amorphous hydrogenated silicon carbonitride (a-SiCN:H) containing 39 at.% hydrogen (Si36N22C28H54 model), reaction Si-N + CH3OH → Si-OCH3 + H-N of one molecule with one Si-N bond, one typical 1.72 Å Si–N bond, bonded neighbours: 2 N and 2 C for the target Si, 3 Si for the outgoing N, whose back-bonds lie at 113° and 121° to the bond
functional: PBE0-D3(BJ) on r2SCAN+rVV10 geometries
remark: the same calculation in r2SCAN+rVV10 missed its lab check on reaction energies; the glass is a bond-switching model; the attacked bond doesn't fully break
E(product) − E(empty glass) − E(free molecule): 1.30 eV